Relaxed structures from a DFT study of an N dangling bond (backed by three Ga) near the interface of SiO2 on the polar faces of GaN

They can include metastable forms and reference structures, such as a clean host or a free molecule. Learned potentials proposed many of the starting structures, and made any amorphous part.

A reaction's end (Ga79H8N75O73Si33), relaxed in r2SCAN:
268
Lattice="11.4786 0 0 -0.4415 11.4701 0 0.483 -0.349 25.1699" pbc="T T T"
N 2.3 8.858 0.432
N 8.456 7.211 0.507
N 4.59 11.123 0.601
N 9.375 4.191 0.701
N 6.245 4.89 0.742
N 3.218 5.742 0.714
N 0.114 6.491 0.714
N 5.408 8.02 0.684
N 1.885 0.471 0.842
N 1.005 3.478 0.845
N 10.706 9.572 0.822
N 7.717 10.363 0.84
N 10.31 1.197 0.903
N 7.193 1.934 0.894
N 4.106 2.732 0.963
Ga 4.069 9.356 1.215
Ga 3.714 0.892 1.348
Ga 8.01 5.442 1.267
Ga 1.876 7.072 1.263
Ga 10.25 7.744 1.252
Ga 7.195 8.557 1.323
Ga 1.026 10.099 1.314
Ga 6.754 0.121 1.383
Ga 8.973 2.439 1.435
Ga 2.758 4.005 1.434
Ga 11.118 4.749 1.359
Ga 4.994 6.211 1.369
Ga 0.56 1.712 1.498
Ga 5.876 3.195 1.522
Ga 9.451 10.897 1.492
N 1.893 7.053 3.246
N 10.246 7.782 3.241
N 4.086 9.324 3.216
N 6.747 0.126 3.343
N 3.673 0.896 3.328
N 11.142 4.73 3.317
N 8.054 5.502 3.255
N 4.982 6.262 3.31
N 7.185 8.542 3.276
N 1.017 10.077 3.276
N 0.578 1.684 3.417
N 8.947 2.443 3.387
N 5.863 3.197 3.436
N 2.761 3.984 3.366
N 9.413 10.851 3.415
Ga 3.211 5.777 3.946
Ga 0.115 6.529 3.901
Ga 8.502 7.267 3.935
Ga 5.409 8.056 3.92
Ga 2.343 8.822 3.927
Ga 10.738 9.546 3.944
Ga 1.907 0.383 3.963
Ga 10.284 1.176 4.023
Ga 7.186 1.906 4.008
Ga 4.078 2.685 4
Ga 0.994 3.481 3.995
Ga 9.37 4.246 3.961
Ga 6.31 5.003 3.979
Ga 7.631 10.321 3.969
Ga 4.539 11.085 3.957
N 1.891 0.382 5.917
N 7.17 1.916 5.944
N 0.993 3.464 5.927
N 9.367 4.246 5.912
N 6.3 5.004 5.926
N 3.225 5.764 5.892
N 0.123 6.524 5.875
N 8.501 7.278 5.898
N 5.422 8.052 5.893
N 2.346 8.83 5.89
N 10.744 9.558 5.898
N 7.632 10.324 5.925
N 4.542 11.091 5.922
N 10.282 1.164 5.969
N 4.073 2.694 5.95
Ga 8.935 2.453 6.537
Ga 11.144 4.733 6.529
Ga 1.903 7.04 6.502
Ga 10.267 7.792 6.535
Ga 9.411 10.819 6.545
Ga 6.752 0.129 6.568
Ga 3.648 0.893 6.555
Ga 0.591 1.673 6.565
Ga 5.854 3.217 6.554
Ga 2.747 3.996 6.555
Ga 8.05 5.51 6.59
Ga 4.98 6.273 6.57
Ga 7.184 8.547 6.569
Ga 4.109 9.312 6.571
Ga 1.012 10.081 6.573
N 1.927 7.043 8.43
N 6.762 0.134 8.525
N 3.641 0.898 8.507
N 0.605 1.665 8.522
N 8.919 2.45 8.465
N 5.842 3.224 8.502
N 2.716 4.007 8.496
N 11.139 4.712 8.474
N 4.987 6.27 8.534
N 10.26 7.795 8.489
N 7.195 8.553 8.535
N 4.125 9.312 8.546
N 9.432 10.807 8.495
N 8.03 5.505 8.555
N 1.014 10.088 8.552
Ga 10.266 1.17 9.016
Ga 0.158 6.518 8.998
Ga 7.162 1.944 9.132
Ga 4.047 2.725 9.064
Ga 9.37 4.216 9.129
Ga 2.333 8.791 9.142
Ga 4.543 11.127 9.127
Ga 1.905 0.393 9.228
Ga 0.974 3.456 9.185
Ga 6.262 4.981 9.238
Ga 3.212 5.769 9.177
Ga 8.509 7.28 9.198
Ga 5.458 8.024 9.207
Ga 10.745 9.539 9.207
Ga 7.672 10.337 9.168
N 10.231 1.18 10.894
N 3.985 2.756 10.948
N 0.224 6.519 10.864
N 7.123 1.952 11.081
N 9.355 4.202 11.069
N 3.224 5.763 11.101
N 2.372 8.795 11.092
N 7.739 10.363 11.117
N 4.533 11.147 11.111
N 0.899 3.427 11.21
N 8.508 7.266 11.176
N 5.484 8.047 11.229
N 10.79 9.483 11.248
N 1.927 0.403 11.286
N 6.214 4.952 11.251
Ga 4.126 9.337 11.485
Ga 11.104 4.84 11.602
Ga 6.798 0.156 11.703
Ga 3.746 1.044 11.741
Ga 0.432 1.57 11.706
Ga 8.92 2.412 11.667
Ga 5.718 3.116 11.726
Ga 10.348 7.591 11.669
Ga 9.536 10.904 11.68
Ga 2.717 3.996 11.794
Ga 8.015 5.446 11.768
Ga 1.892 6.995 11.787
Ga 7.27 8.614 11.889
Ga 1.094 10.031 11.918
Ga 4.912 6.263 11.958
O 10.63 6.041 13.053
O 10.962 0.325 13.186
O 4.883 2.039 13.206
H 2.731 3.936 13.318
H 1.677 6.93 13.295
O 6.649 -0.164 13.445
O 8.937 1.987 13.431
O 8.179 5.306 13.559
O 7.407 8.934 13.683
O 1.47 9.77 13.664
O 4.806 6.366 13.784
Si 9.604 5.577 14.239
Si 9.826 0.926 14.254
Si 7.077 10.354 14.404
O 8.504 11.116 14.749
Si 4.963 2.423 14.809
O 6.061 3.637 14.866
O 3.175 8.08 14.897
Si 2.393 9.496 14.941
O 10.138 4.244 14.955
O 3.552 10.647 14.954
Si 3.938 6.671 15.114
O 3.513 2.911 15.331
O 2.821 5.487 15.319
O 9.63 6.827 15.271
O 10.585 1.678 15.467
O 5.439 1.2 15.742
O 0.982 3.504 15.673
O 6.106 10.237 15.712
Si 10.894 3.205 15.929
Si 2.494 4.022 15.925
O 7.376 5.841 16.027
Si 4.743 11.08 15.975
Si 6.782 4.313 16.156
O 1.546 9.561 16.304
Si 8.525 6.946 16.433
O 4.792 6.786 16.529
O 8.193 8.524 16.648
O 7.909 3.292 16.693
O 10.508 9.873 16.85
O 5.627 4.442 17.293
O 10.353 3.355 17.467
O 2.624 4.107 17.512
Si 0.5 9.589 17.506
Si 9.027 9.652 17.481
O 4.233 10.8 17.483
O 8.116 10.975 17.672
Si 5.274 5.934 17.846
O 9.122 6.473 17.861
Si 8.822 3.204 18.041
O 0.524 8.163 18.298
O 0.919 10.79 18.531
O 6.604 6.436 18.677
O 8.573 1.82 18.819
Si 2.75 4.864 18.914
O 4.066 5.818 18.908
Si 4.88 -0.182 19.014
Si 8.013 0.316 18.984
O 9.378 9.195 19.004
O 6.423 0.27 19.137
O 8.346 4.365 19.078
Si 8.137 5.974 19.053
O 1.461 5.799 19.198
O 3.993 1.156 19.27
Si 0.993 7.298 19.59
O 2.906 3.655 19.956
O 4.03 10.045 20
Si 1.2 -0.142 20.06
O 2.271 8.045 20.237
O 1.65 1.399 20.279
Si 3.132 2.096 20.281
O 8.152 11.08 20.331
Si 9.434 10.103 20.354
H 11.126 3.245 20.503
O 8.602 6.62 20.451
O 10.699 11.098 20.48
O 11.235 7.135 20.647
H 10.478 3.489 20.772
Si 2.876 9.374 20.937
O 1.688 10.465 21.057
Si 9.772 7.363 21.293
O 9.479 8.95 21.472
O 3.968 2.189 21.659
O 5.349 0.033 22.328
O 3.252 8.929 22.462
Si 4.836 1.474 22.799
O 9.663 6.751 22.816
O 5.735 8.958 23.402
O 4.919 4.465 23.505
O 11.063 4.591 23.546
O 1.125 7.649 23.5
O 6.053 2.234 23.565
O 9.776 2.228 23.619
O 8.365 4.415 23.627
O 2.327 5.042 23.556
O 6.976 6.561 23.65
O 1.12 1.189 23.722
O 7.789 -0.248 23.797
O 4.278 6.908 23.795
O 8.324 8.635 23.826
Si 2.293 8.702 23.772
Ga 5.602 10.698 23.776
O 9.914 10.652 23.819
O 3.699 1.038 23.942
Ga 0.763 5.901 23.923
Si 8.531 7.049 23.935
O 1.646 10.201 23.866
Si 9.791 3.768 24.047
Ga 6.605 4.002 23.962
Ga 10.856 0.893 24.098
Si 3.777 5.381 24.087
Si 5.737 7.558 24.083
Si 8.447 10.169 24.238
Si 2.313 0.281 24.251
H 7.647 1.553 25.038
H 1.498 3.076 24.991
H 11.133 9.344 24.975
H 4.667 2.406 25.117

A reaction's end (Ga79H8N75O73Si33), relaxed in r2SCAN:
268
Lattice="11.4786 0 0 -0.4415 11.4701 0 0.483 -0.349 25.1699" pbc="T T T"
N 2.3 8.859 0.431
N 8.457 7.211 0.506
N 4.59 11.124 0.6
N 9.376 4.191 0.699
N 6.246 4.891 0.742
N 3.219 5.743 0.713
N 0.115 6.491 0.713
N 5.408 8.02 0.683
N 1.885 0.472 0.841
N 1.006 3.478 0.844
N 10.706 9.573 0.821
N 7.718 10.364 0.839
N 10.31 1.198 0.902
N 7.193 1.934 0.894
N 4.106 2.732 0.962
Ga 4.069 9.357 1.214
Ga 3.715 0.892 1.347
Ga 8.01 5.442 1.266
Ga 1.877 7.073 1.262
Ga 10.25 7.745 1.251
Ga 7.195 8.557 1.322
Ga 1.026 10.1 1.313
Ga 6.754 0.122 1.383
Ga 8.973 2.44 1.435
Ga 2.759 4.006 1.433
Ga 11.118 4.749 1.358
Ga 4.994 6.212 1.369
Ga 0.56 1.713 1.496
Ga 5.876 3.195 1.522
Ga 9.451 10.898 1.49
N 1.894 7.054 3.245
N 10.246 7.783 3.24
N 4.087 9.325 3.215
N 6.747 0.127 3.342
N 3.674 0.897 3.328
N 11.142 4.73 3.316
N 8.054 5.502 3.254
N 4.982 6.263 3.309
N 7.185 8.543 3.275
N 1.017 10.078 3.275
N 0.578 1.685 3.416
N 8.947 2.444 3.387
N 5.864 3.198 3.435
N 2.761 3.985 3.366
N 9.413 10.852 3.413
Ga 3.211 5.778 3.945
Ga 0.115 6.529 3.9
Ga 8.502 7.268 3.934
Ga 5.409 8.056 3.919
Ga 2.344 8.823 3.926
Ga 10.738 9.547 3.943
Ga 1.907 0.383 3.962
Ga 10.284 1.176 4.022
Ga 7.186 1.906 4.008
Ga 4.079 2.686 3.999
Ga 0.995 3.481 3.994
Ga 9.37 4.247 3.961
Ga 6.311 5.004 3.978
Ga 7.631 10.321 3.968
Ga 4.539 11.086 3.957
N 1.891 0.383 5.916
N 7.17 1.917 5.944
N 4.073 2.695 5.949
N 0.993 3.465 5.926
N 9.367 4.247 5.912
N 6.301 5.005 5.925
N 3.225 5.765 5.891
N 0.123 6.524 5.874
N 8.501 7.279 5.897
N 5.422 8.052 5.892
N 2.347 8.831 5.889
N 10.744 9.559 5.897
N 7.632 10.325 5.924
N 4.542 11.092 5.921
N 10.283 1.165 5.968
Ga 8.936 2.454 6.536
Ga 11.144 4.734 6.529
Ga 1.903 7.04 6.501
Ga 10.267 7.792 6.534
Ga 9.411 10.82 6.544
Ga 6.752 0.13 6.567
Ga 3.648 0.894 6.554
Ga 0.592 1.674 6.564
Ga 5.854 3.218 6.554
Ga 2.747 3.997 6.554
Ga 8.05 5.511 6.59
Ga 4.98 6.274 6.569
Ga 7.184 8.548 6.568
Ga 4.109 9.312 6.57
Ga 1.012 10.082 6.572
N 1.927 7.043 8.429
N 6.762 0.135 8.525
N 3.641 0.898 8.506
N 0.605 1.666 8.522
N 8.919 2.451 8.464
N 5.842 3.225 8.501
N 2.716 4.008 8.495
N 11.139 4.713 8.473
N 4.987 6.27 8.534
N 10.261 7.796 8.488
N 7.195 8.554 8.534
N 4.125 9.312 8.545
N 9.432 10.808 8.494
N 8.031 5.506 8.554
N 1.014 10.089 8.551
Ga 10.266 1.17 9.015
Ga 0.158 6.519 8.998
Ga 7.162 1.945 9.131
Ga 4.048 2.726 9.063
Ga 9.371 4.217 9.129
Ga 2.333 8.792 9.142
Ga 4.543 11.128 9.126
Ga 1.906 0.394 9.227
Ga 0.974 3.457 9.185
Ga 6.262 4.981 9.237
Ga 3.212 5.77 9.176
Ga 8.51 7.281 9.197
Ga 5.458 8.025 9.206
Ga 10.745 9.54 9.206
Ga 7.672 10.338 9.168
N 10.231 1.181 10.893
N 3.985 2.757 10.947
N 0.224 6.519 10.863
N 7.124 1.953 11.08
N 9.355 4.203 11.068
N 3.225 5.763 11.1
N 2.372 8.796 11.091
N 7.739 10.364 11.116
N 4.534 11.148 11.11
N 0.899 3.428 11.209
N 6.214 4.953 11.25
N 8.508 7.267 11.175
N 5.484 8.048 11.228
N 10.79 9.484 11.248
N 1.927 0.404 11.285
Ga 4.127 9.338 11.484
Ga 11.104 4.841 11.602
Ga 6.799 0.157 11.702
Ga 3.746 1.045 11.741
Ga 0.432 1.571 11.705
Ga 8.92 2.413 11.666
Ga 5.718 3.117 11.725
Ga 10.349 7.592 11.668
Ga 9.537 10.905 11.679
Ga 2.717 3.997 11.793
Ga 8.015 5.447 11.767
Ga 1.892 6.996 11.786
Ga 7.27 8.615 11.888
Ga 1.095 10.032 11.917
Ga 4.913 6.264 11.956
O 10.63 6.042 13.052
O 10.963 0.327 13.186
O 4.883 2.041 13.205
H 2.73 3.938 13.317
H 1.677 6.931 13.294
O 6.65 -0.162 13.444
O 8.938 1.988 13.431
O 8.179 5.309 13.558
O 7.407 8.936 13.682
O 1.47 9.772 13.664
O 4.807 6.366 13.782
Si 9.603 5.579 14.239
Si 9.826 0.927 14.253
Si 7.078 10.356 14.403
O 8.505 11.117 14.748
Si 4.962 2.424 14.808
O 6.061 3.638 14.865
O 3.177 8.082 14.894
Si 2.394 9.497 14.94
O 10.136 4.246 14.954
O 3.553 10.648 14.954
Si 3.939 6.672 15.112
O 3.512 2.912 15.329
O 2.821 5.489 15.318
O 9.631 6.828 15.27
O 10.584 1.68 15.467
O 5.438 1.202 15.742
O 0.981 3.507 15.673
O 6.107 10.239 15.712
Si 10.893 3.207 15.929
Si 2.494 4.024 15.924
O 7.379 5.839 16.028
Si 4.744 11.081 15.975
Si 6.783 4.312 16.156
O 1.548 9.561 16.303
Si 8.527 6.945 16.433
O 4.794 6.787 16.526
O 8.194 8.524 16.648
O 7.906 3.287 16.693
O 10.509 9.872 16.849
O 5.628 4.443 17.293
O 10.351 3.359 17.466
O 2.624 4.108 17.511
Si 0.501 9.589 17.506
Si 9.029 9.651 17.481
O 4.234 10.802 17.483
O 8.118 10.976 17.672
Si 5.275 5.937 17.845
O 9.124 6.473 17.862
Si 8.82 3.204 18.041
O 0.526 8.164 18.298
O 0.919 10.791 18.53
O 6.605 6.44 18.676
O 8.577 1.82 18.822
Si 2.752 4.864 18.913
O 4.066 5.821 18.905
Si 4.881 -0.18 19.014
Si 8.015 0.316 18.984
O 9.38 9.195 19.003
O 6.425 0.271 19.136
O 8.34 4.365 19.075
Si 8.137 5.975 19.052
O 1.461 5.798 19.198
O 3.997 1.158 19.27
Si 0.995 7.298 19.59
O 2.911 3.656 19.954
O 4.031 10.046 20
Si 1.2 -0.142 20.059
O 2.275 8.043 20.236
O 1.653 1.397 20.28
Si 3.132 2.097 20.281
H 11.139 3.854 20.267
O 8.153 11.078 20.331
O 8.603 6.621 20.45
Si 9.436 10.102 20.354
O 10.7 11.1 20.479
O 11.237 7.134 20.646
H 10.78 3.52 20.825
Si 2.876 9.374 20.936
O 1.685 10.461 21.055
Si 9.774 7.362 21.291
O 9.482 8.949 21.471
O 3.968 2.191 21.659
O 5.35 0.034 22.328
O 3.253 8.93 22.461
Si 4.837 1.474 22.798
O 9.664 6.751 22.816
O 5.736 8.959 23.402
O 4.92 4.466 23.503
O 11.064 4.592 23.546
O 1.126 7.65 23.499
O 6.054 2.235 23.565
O 9.783 2.231 23.607
O 8.365 4.414 23.627
O 2.328 5.043 23.555
O 6.977 6.562 23.649
O 1.121 1.19 23.722
O 7.79 -0.246 23.796
O 4.279 6.909 23.794
O 8.325 8.636 23.824
Si 2.294 8.703 23.771
Ga 5.602 10.699 23.775
O 9.914 10.653 23.818
O 3.7 1.038 23.942
Ga 0.764 5.902 23.921
Si 8.532 7.05 23.934
O 1.646 10.202 23.865
Si 9.792 3.769 24.045
Ga 6.605 4.003 23.962
Ga 10.857 0.894 24.098
Si 3.777 5.382 24.086
Si 5.738 7.558 24.082
Si 2.313 0.282 24.25
Si 8.448 10.17 24.237
H 7.647 1.553 25.037
H 1.499 3.076 24.99
H 11.134 9.344 24.974
H 4.667 2.407 25.117

A reaction's end (Ga79H8N75O73Si33), relaxed in r2SCAN:
268
Lattice="11.4786 0 0 -0.4415 11.4701 0 0.483 -0.349 25.1699" pbc="T T T"
N 2.301 8.859 0.428
N 8.457 7.212 0.503
N 4.591 11.124 0.597
N 9.376 4.191 0.696
N 6.246 4.891 0.739
N 3.22 5.744 0.71
N 0.116 6.492 0.71
N 5.409 8.021 0.68
N 1.886 0.473 0.838
N 1.006 3.479 0.841
N 10.707 9.574 0.818
N 7.719 10.364 0.836
N 10.311 1.198 0.899
N 7.194 1.934 0.891
N 4.107 2.733 0.959
Ga 10.251 7.746 1.249
Ga 4.07 9.357 1.212
Ga 3.715 0.893 1.345
Ga 8.011 5.443 1.263
Ga 1.878 7.073 1.259
Ga 7.196 8.558 1.319
Ga 1.027 10.1 1.31
Ga 6.755 0.122 1.38
Ga 8.973 2.44 1.433
Ga 2.759 4.006 1.43
Ga 11.119 4.75 1.355
Ga 4.995 6.212 1.366
Ga 0.561 1.714 1.494
Ga 5.877 3.196 1.519
Ga 9.452 10.898 1.488
N 1.894 7.054 3.242
N 10.247 7.783 3.238
N 4.088 9.325 3.212
N 6.748 0.127 3.339
N 3.675 0.898 3.325
N 11.143 4.731 3.313
N 8.055 5.503 3.251
N 4.983 6.263 3.307
N 7.186 8.543 3.272
N 1.018 10.078 3.273
N 0.579 1.685 3.413
N 8.948 2.444 3.384
N 5.864 3.198 3.432
N 2.762 3.985 3.363
N 9.414 10.853 3.411
Ga 3.212 5.778 3.942
Ga 0.116 6.53 3.898
Ga 8.503 7.268 3.931
Ga 5.41 8.057 3.916
Ga 2.345 8.823 3.924
Ga 10.739 9.547 3.941
Ga 1.908 0.384 3.959
Ga 10.285 1.177 4.02
Ga 7.187 1.907 4.005
Ga 4.079 2.686 3.996
Ga 0.995 3.482 3.991
Ga 9.371 4.247 3.958
Ga 6.312 5.004 3.975
Ga 7.632 10.322 3.966
Ga 4.54 11.086 3.954
N 1.892 0.383 5.914
N 7.171 1.917 5.941
N 4.074 2.696 5.947
N 0.994 3.465 5.923
N 9.368 4.247 5.909
N 6.302 5.005 5.923
N 3.226 5.766 5.888
N 0.124 6.525 5.871
N 8.502 7.279 5.895
N 5.423 8.053 5.889
N 2.348 8.831 5.886
N 10.745 9.559 5.894
N 7.633 10.325 5.921
N 4.543 11.092 5.918
N 10.284 1.165 5.966
Ga 8.937 2.454 6.534
Ga 11.145 4.734 6.526
Ga 1.904 7.041 6.498
Ga 10.268 7.793 6.531
Ga 9.412 10.821 6.541
Ga 6.753 0.13 6.564
Ga 3.649 0.895 6.551
Ga 0.593 1.674 6.562
Ga 5.855 3.218 6.551
Ga 2.748 3.997 6.551
Ga 8.051 5.511 6.587
Ga 4.981 6.274 6.567
Ga 7.185 8.549 6.565
Ga 4.11 9.313 6.567
Ga 1.013 10.083 6.57
N 1.928 7.044 8.427
N 6.763 0.135 8.522
N 3.642 0.899 8.504
N 0.606 1.666 8.519
N 8.92 2.451 8.462
N 5.843 3.226 8.499
N 2.717 4.008 8.492
N 11.14 4.713 8.47
N 4.988 6.271 8.531
N 10.261 7.796 8.486
N 7.196 8.554 8.531
N 4.126 9.313 8.542
N 1.015 10.09 8.548
N 9.433 10.808 8.492
N 8.032 5.507 8.552
Ga 10.267 1.171 9.013
Ga 0.159 6.519 8.995
Ga 7.163 1.945 9.129
Ga 4.048 2.726 9.06
Ga 9.371 4.218 9.126
Ga 2.334 8.793 9.139
Ga 4.544 11.129 9.123
Ga 1.907 0.394 9.225
Ga 0.975 3.458 9.182
Ga 6.263 4.982 9.235
Ga 3.213 5.771 9.174
Ga 8.511 7.282 9.195
Ga 5.459 8.025 9.203
Ga 10.746 9.541 9.203
Ga 7.673 10.338 9.165
N 10.232 1.182 10.891
N 3.986 2.757 10.945
N 0.225 6.52 10.861
N 7.125 1.954 11.078
N 9.356 4.203 11.066
N 3.226 5.764 11.097
N 2.373 8.796 11.088
N 7.74 10.364 11.114
N 4.535 11.149 11.108
N 0.9 3.428 11.207
N 6.215 4.953 11.248
N 8.509 7.268 11.173
N 5.485 8.049 11.225
N 10.791 9.484 11.245
N 1.928 0.404 11.283
Ga 4.127 9.338 11.482
Ga 11.105 4.841 11.6
Ga 6.799 0.157 11.699
Ga 3.747 1.046 11.738
Ga 0.433 1.571 11.703
Ga 8.921 2.413 11.664
Ga 5.719 3.117 11.722
Ga 10.35 7.593 11.666
Ga 9.538 10.905 11.677
Ga 2.718 3.998 11.79
Ga 8.016 5.447 11.764
Ga 1.893 6.997 11.783
Ga 7.272 8.615 11.886
Ga 1.095 10.032 11.915
Ga 4.913 6.264 11.954
O 10.632 6.041 13.05
O 10.963 0.327 13.184
O 4.884 2.041 13.203
H 2.732 3.939 13.315
H 1.679 6.932 13.292
O 6.651 -0.161 13.442
O 8.939 1.989 13.428
O 8.18 5.309 13.556
O 7.408 8.936 13.68
O 1.472 9.771 13.661
O 4.805 6.368 13.78
Si 9.604 5.579 14.237
Si 9.826 0.928 14.251
Si 7.079 10.356 14.401
O 8.505 11.118 14.746
Si 4.963 2.424 14.806
O 6.062 3.638 14.864
O 3.175 8.081 14.897
Si 2.394 9.497 14.939
O 10.137 4.247 14.954
O 3.553 10.648 14.953
Si 3.939 6.672 15.111
O 3.512 2.912 15.326
O 2.822 5.488 15.317
O 9.631 6.829 15.268
O 10.585 1.68 15.465
O 5.439 1.202 15.739
O 0.982 3.507 15.673
O 6.108 10.239 15.709
Si 10.894 3.207 15.928
Si 2.495 4.023 15.923
O 7.381 5.838 16.027
Si 4.744 11.081 15.972
Si 6.784 4.311 16.155
O 1.545 9.565 16.301
Si 8.527 6.945 16.432
O 4.795 6.786 16.525
O 8.193 8.523 16.648
O 7.907 3.285 16.692
O 10.507 9.874 16.848
O 5.629 4.442 17.293
O 10.352 3.358 17.466
O 2.627 4.105 17.509
Si 0.499 9.593 17.504
Si 9.026 9.652 17.48
O 4.236 10.802 17.482
O 8.114 10.976 17.672
Si 5.276 5.936 17.843
O 9.126 6.473 17.86
Si 8.821 3.203 18.04
O 0.525 8.167 18.296
O 0.917 10.795 18.527
O 6.606 6.439 18.674
O 8.579 1.82 18.822
Si 2.752 4.864 18.91
O 4.067 5.82 18.904
Si 4.88 -0.178 19.012
Si 8.014 0.317 18.985
O 9.379 9.195 19.002
O 6.423 0.275 19.137
O 8.341 4.365 19.073
Si 8.138 5.975 19.051
O 1.461 5.8 19.19
O 3.994 1.16 19.266
Si 0.996 7.299 19.586
O 2.907 3.658 19.955
O 4.029 10.049 19.998
Si 1.199 -0.141 20.058
O 2.276 8.042 20.233
O 1.653 1.398 20.281
Si 3.131 2.098 20.28
H 11.13 3.857 20.257
O 8.151 11.077 20.331
O 8.604 6.622 20.448
Si 9.435 10.103 20.352
O 10.697 11.103 20.477
O 11.238 7.133 20.642
H 10.788 3.511 20.819
Si 2.875 9.374 20.933
O 1.682 10.459 21.052
Si 9.775 7.362 21.289
O 9.485 8.949 21.469
O 3.97 2.192 21.656
O 5.35 0.034 22.325
O 3.253 8.93 22.458
Si 4.838 1.475 22.795
O 9.666 6.752 22.813
O 5.737 8.959 23.399
O 4.92 4.466 23.501
O 11.065 4.592 23.543
O 1.126 7.65 23.497
O 6.055 2.235 23.563
O 9.783 2.231 23.605
O 8.366 4.415 23.625
O 2.329 5.044 23.552
O 6.977 6.562 23.646
O 1.121 1.191 23.719
O 7.791 -0.246 23.793
O 4.28 6.909 23.791
O 8.326 8.636 23.821
Si 2.294 8.704 23.768
Ga 5.603 10.699 23.772
O 9.915 10.653 23.815
O 3.701 1.04 23.939
Ga 0.765 5.903 23.919
Si 8.533 7.05 23.931
O 1.647 10.203 23.862
Si 9.793 3.769 24.042
Ga 6.606 4.003 23.959
Ga 10.857 0.895 24.095
Si 3.778 5.382 24.083
Si 5.739 7.559 24.079
Si 2.314 0.282 24.247
Si 8.448 10.171 24.234
H 7.647 1.553 25.034
H 1.499 3.077 24.987
H 11.135 9.345 24.971
H 4.668 2.407 25.114
